First-principles data

- α-Ga2O3 (R-3c) containing 2.6×10²¹ cm⁻³ substitutional Ti on Ga sites (6.25% site fraction), q = 0 dopants in a periodic supercell, undoped-host r2SCAN lattice parameters, 1 site symmetry, scalar-relativistic: HSE06 on r2SCAN geometries (remark: not checked against measurements; another form is close in energy, and other methods may prefer it) mean energy of the majority-spin Ti d level in the conduction band (above the valence band edge) 6.37 eV, bottom of the majority-spin Ti d level in the conduction band (above the valence band edge) 6.25 eV, top of the majority-spin Ti d level in the conduction band (above the valence band edge) 6.56 eV, filling of the majority-spin Ti d level in the conduction band 0.0 %, share on Ti of the majority-spin Ti d level in the conduction band 78 %